Computed values

Ni₆PdPt₃ in Pm / r²SCAN / mean bond length at the Pt site for 12-fold coordination 2.648 Å / mean bond length at the Pd site for 12-fold coordination 2.704 Å
STe₂Zn₃(100) slab in Imm2, 12.4 Å thick layer / HISS (remark: doubtful: it includes the strain energy of another functional's geometry) / specific surface energy 0.31 J/m2
Ca₂SrZn₂ in P4/mbm, Mg(Zn) center, substituted fraction x = 1/12 / PBEsol / energy of substitution 0.45 eV
S₂Sn in Fd-3m, I(S) center, substituted fraction x = 1/32 / r²SCAN / a 10.48 Å / mean distance between the dopant and its 3 nearest neighbours 3.016 Å / relative change in volume per atom 1.353 %
InY₄Zn₃ in R-3m, Al(In) center, substituted fraction x = 1/4 / HSE06 / mean density of states in a window of roughly ±0.4 eV centred on EF 0.582 states/eV per atom
La₂Mg₃Zn₃(11-20) slab in R3m, 5.0 Å thick layer / WC / work function 2.67 eV
Cl₆KNiRh in P312 / WC / max. atomic spin moment ms 1.423 μ_B
C₂CsNa in Pbcm, neutral Hᵢ center, 32 atoms per supercell / optB86b-vdW (remark: doubtful: the moment doesn't fit the electron count, so bands are partly filled on this k-mesh) / total spin magnetic moment of the cell 0.884 μ_B / max. atomic spin moment ms 0.075 μ_B
C₅Ge₂Si₃ in Imm2, two-dimensional structure, 1 layer thick / LDA / mean density of states in a window of roughly ±0.2 eV centred on EF 0.129 states/eV per atom
AgCu2Al in P4mm, (110) surface, 10.9 Å film / GAM / work function 4.47 eV
AsClTe, neutral V(Te) center in a sheet, 36 atoms per supercell / HSE06 / calculated width of the largest electronic gap close to EF 1.778 eV / calculated ε(lowest unoccupied) − ε(highest occupied) 1.778 eV
TiNb2Ru3 in P-3m1, (10-10) surface, 15.2 Å film / PBEsol / calculated band gap Eg 0.00 eV
kesterite-type Cu₂GeS₄Zn, Mn(Zn) center, substituted fraction x = 1/5 / Hartree-Fock / total spin magnetic moment of the cell 5 μ_B / max. atomic spin moment ms 4.776 μ_B
Re3PtFe4 in Fmm2 / HSE06 (remark: doubtful: it includes the strain energy of another functional's geometry) / enthalpy of formation 0.82 eV atom⁻¹
GaIn₆Sn₂(100) slab in C2/m, 12.4 Å thick layer / LDA (remark: doubtful) / mean density of states in a window of roughly ±0.2 eV centred on EF 0.457 states/eV per atom
La₂Pd₆Sn in P-3m1 / PET-OMAD-S (machine-learned potential) / enthalpy of formation -0.75 eV atom⁻¹